1. IrRu2Ba3O9 (space group R-3m): r2SCAN electrons per atom (filled shells, O 2p) 5.0, band centre from the Fermi level (filled shells, O 2p) -4.08 eV
2. Ga3Ir2RhMg3 (space group P-62m): r2SCAN electrons per atom (filled shells, Rh 4d) 8.5, band centre from the Fermi level (filled shells, Rh 4d) -2.71 eV, electrons per atom (filled shells, Ir 5d) 8.4, band centre from the Fermi level (filled shells, Ir 5d) -2.53 eV, electrons per atom (filled shells, Ga 4s) 1.3, band centre from the Fermi level (filled shells, Ga 4s) -6.87 eV
3. GaNi4Mn (space group C2/m): r2SCAN electrons per atom (filled shells, Ga 4p) 2.7, band centre from the Fermi level (filled shells, Ga 4p) -4.11 eV
4. C12H24CdCl6N4O2 (space group P-1): r2SCAN+rVV10 electrons per atom (filled shells, C 2p) 2.8, band centre from the valence band top (filled shells, C 2p) -5.24 eV, electrons per atom (filled shells, O 2p) 5.0, band centre from the valence band top (filled shells, O 2p) -3.91 eV, electrons per atom (filled shells, Cl 3p) 5.7, band centre from the valence band top (filled shells, Cl 3p) -0.88 eV
5. IrPdCuS4 (space group Imma): r2SCAN electrons per atom (filled shells, S 3p) 4.5, band centre from the Fermi level (filled shells, S 3p) -4.23 eV
6. Bi2Ac5O10Cl (space group C2/m): r2SCAN electrons per atom (filled shells, Ac 5f) 0.4, band centre from the valence band top (filled shells, Ac 5f) -1.34 eV, electrons per atom (filled shells, O 2p) 4.8, band centre from the valence band top (filled shells, O 2p) -1.46 eV, electrons per atom (filled shells, Cl 3p) 5.5, band centre from the valence band top (filled shells, Cl 3p) -2.20 eV
7. Ga3CuZr3 (space group C2/m): r2SCAN electrons per atom (filled shells, Ga 4p) 2.5, band centre from the Fermi level (filled shells, Ga 4p) -2.45 eV
8. Al8Cu4Ba (space group I4/mmm): r2SCAN electrons per atom (filled shells, Ba 5p) 5.9, band centre from the Fermi level (filled shells, Ba 5p) -13.19 eV, electrons per atom (filled shells, Cu 3d) 9.7, band centre from the Fermi level (filled shells, Cu 3d) -3.95 eV, electrons per atom (filled shells, Al 3p) 2.4, band centre from the Fermi level (filled shells, Al 3p) -3.98 eV
9. La4SiO8 (space group Pnma): r2SCAN electrons per atom (filled shells, O 2p) 4.8, band centre from the valence band top (filled shells, O 2p) -1.69 eV
10. RhCoMgSi (space group F-43m): r2SCAN electrons per atom (filled shells, Co 3d) 8.1, band centre from the Fermi level (filled shells, Co 3d) -1.86 eV, electrons per atom (filled shells, Rh 4d) 8.6, band centre from the Fermi level (filled shells, Rh 4d) -3.29 eV, electrons per atom (filled shells, Si 3p) 3.2, band centre from the Fermi level (filled shells, Si 3p) -4.55 eV
11. Ga4AuPt3Sr2 (space group P-4m2): r2SCAN electrons per atom (filled shells, Pt 5d) 9.1, band centre from the Fermi level (filled shells, Pt 5d) -3.42 eV, electrons per atom (filled shells, Au 5d) 9.6, band centre from the Fermi level (filled shells, Au 5d) -5.20 eV, electrons per atom (filled shells, Ga 4s) 1.4, band centre from the Fermi level (filled shells, Ga 4s) -6.61 eV
12. ZnNi4Ca (space group P-6m2): r2SCAN electrons per atom (filled shells, Ni 3d) 9.0, band centre from the Fermi level (filled shells, Ni 3d) -1.76 eV, electrons per atom (filled shells, Zn 3d) 10, band centre from the Fermi level (filled shells, Zn 3d) -7.43 eV